Simulation summary

Formula & Space group & Case & Method & Remark & Result \\
\hline
NiB4O7 & Cmcm & temperature: 300 & r²SCAN+U & without scattering by spins & lattice thermal conductivity along the most conductive direction at 300 K (BTE, r2SCAN+U) 38.88 W/m-K; average lattice thermal conductivity of the isotopically pure crystal at 300 K (BTE, r2SCAN+U) 37.86 W/m-K; r2SCAN+U phonon thermal conductivity in the a direction at 300 K from Boltzmann transport theory 33.42 W/m-K; lattice thermal conductivity along the b axis at 300 K (BTE, r2SCAN+U) 37.62 W/m-K; lattice thermal conductivity along the c axis at 300 K (BTE, r2SCAN+U) 38.88 W/m-K \\
LaMn & Pm-3m & - & DFT-r2SCAN & - & net magnetization 1.9 Bohr magnetons per atom \\
Hf3InN & Cmcm & - & DFT-r2SCAN & - & shear elastic modulus 85 GPa; modulus of elasticity in tension 213 GPa \\
Pd6Ag5Zn & P4/mmm & - & DFT-r2SCAN & - & net magnetization 0.0 Bohr magnetons per atom \\